Computed values

When a surface Ge atom (bonded to 3 Ge, and to I of the adsorbate; 0.7 Å below the adsorbate-free surface's top heavy atom; one of 4 alike) beside reacted SiI4 (split into I2Si (on Ge) and 2 × I (on Ge)) on bare Ge(100), with buckled dimers (p(2×2)) (coverage 0.78 per nm²) is calculated with r²SCAN+rVV10 (remark: other products may be lower), the shortest bond length Ge-Ge is 2.47 Å, the longest bond length Ge-Ge is 2.51 Å and the bond length Ge-I (to the adsorbate) is 2.77 Å.